Computed values

rVV10 gives S7 Se3 Sn3 Ti2 (P3m1) a lowest zone-center optical phonon frequency (negative if imaginary) of 15.17 cm^-1. r2SCAN predicts that Mg1 Te3 Zn2 (Imm2) has a lowest zone-center optical phonon frequency (negative if imaginary) of 54.46 cm^-1, a lattice thermal conductivity (κ_xx + κ_yy + κ_zz)/3 at 300 K of 13.69 W/m·K and an isotropic average of the lattice thermal conductivity tensor at 300 K in the absence of isotopic disorder of 14.15 W/m·K. LDA predicts that α-SnSe (Pnma) (uniaxial strain ∥ [100]: -0.8%) has a lowest zone-center optical phonon frequency (negative if imaginary) of 33.91 cm^-1. r2SCAN gives cubic spinel CdIn₂O₄ (uniaxial strain ∥ [001]: -1%) a lowest zone-center optical phonon frequency (negative if imaginary) of 84.44 cm^-1. r2SCAN gives Al1 As4 B1 In2 (Amm2) a lowest zone-center optical phonon frequency (negative if imaginary) of 47.78 cm^-1. PBEsol predicts that SrPdBr6 (R-3m) has a lowest zone-center optical phonon frequency (negative if imaginary) of -44.99 cm^-1. PBEsol gives Cu4 In1 Lu1 (F4̄3m) (biaxial ε_∥ = +1.2%, (001) plane) a lowest zone-center optical phonon frequency (negative if imaginary) of 107.3 cm^-1. PBEsol predicts that Hf1 In1 Ir1 Mg1 (F4̄3m) has a lowest zone-center optical phonon frequency (negative if imaginary) of 125.0 cm^-1 and a linear birefringence (e-ray index minus o-ray index) of 0.000. PBEsol predicts that Cd1 O8 Sn2 Zn3 (R3̄m) has a lowest zone-center optical phonon frequency (negative if imaginary) of 82.55 cm^-1. MACE-MPA-0 (machine-learned potential) gives KRbTl2O2 (Cm) a lowest zone-center optical phonon frequency (negative if imaginary) of 40.70 cm^-1. HSE03 predicts that Al1 Ge2 Mg1 Y1 (P3m1) has a lowest zone-center optical phonon frequency (negative if imaginary) of 113.8 cm^-1. PBEsol gives Bi1 Te1 Zn1 (Pmn2₁) (in the unit cell of NiBiTe) a lowest zone-center optical phonon frequency (negative if imaginary) of 19.82 cm^-1.